Computed values

[DFT (PBEsol)] Y6AuSe5 [C2/m], P substituting for Se (site 3 of 3), 6.67% P: electronic density of states near the Fermi level (within about 0.4 eV) = 0.403 states/eV per atom
[hybrid DFT (HSE06)] MgZn₄ [C2/m], Ga_Zn defect (site 1 of 2), 1 in 24 (remark: doubtful): electronic density of states near the Fermi level (within about 0.4 eV) = 0.270 states/eV per atom
[DFT (PBEsol)] Ru3Rh2Co7 [P3m1]: electronic density of states near the Fermi level (within about 0.4 eV) = 1.179 states/eV per atom, spin polarization near the Fermi level = -9.01 %, Voigt–Reuss–Hill shear modulus = 127.7 GPa, Young's modulus (Voigt–Reuss–Hill average) = 329.0 GPa, elastic stiffness constant C11 = 457.3 GPa, elastic stiffness constant C12 = 190.0 GPa
[DFT (PBEsol)] Sr₂MgAu₄Ge₃ [C222]: electronic density of states near the Fermi level (within about 0.4 eV) = 0.406 states/eV per atom
[rev-vdW-DF2] ZrFeNiSi2 [I-4m2], neutral Fe vacancy, 25-atom cell: electronic density of states near the Fermi level (within about 0.4 eV) = 0.576 states/eV per atom
[MS-B86bl] Sr2Cu4GeAs3 [P-4m2], neutral As interstitial, 30-atom cell: electronic density of states near the Fermi level (within about 0.4 eV) = 0.338 states/eV per atom
[r²SCAN+SOC] La₆NO₅ [C2/m]: electronic density of states near the Fermi level (within about 0.4 eV) = 0.425 states/eV per atom
[DFT (r2SCAN)] NbSi₄C₅ [R3m]: electronic density of states near the Fermi level (within about 0.4 eV) = 0.215 states/eV per atom
[HISS] Pd₈In₂Bi [Cmmm], Cd_In defect, 1 in 6: electronic density of states near the Fermi level (within about 0.4 eV) = 0.210 states/eV per atom
[BLYP] Y₂IrGa₃ [P6₃/mmc]: electronic density of states near the Fermi level (within about 0.4 eV) = 0.549 states/eV per atom
[DFT (r2SCAN)] purple plague (AuAl₂), Hf_Au defect, 1 in 16 (remark: doubtful): electronic density of states near the Fermi level (within about 0.4 eV) = 0.298 states/eV per atom
[DFT-LDA] ScMnAsO [P4/nmm]: electronic density of states near the Fermi level (within about 0.4 eV) = 0.427 states/eV per atom, spin polarization near the Fermi level = -15.45 %, largest single-site spin moment (m_max) = 1.576 Bohr magnetons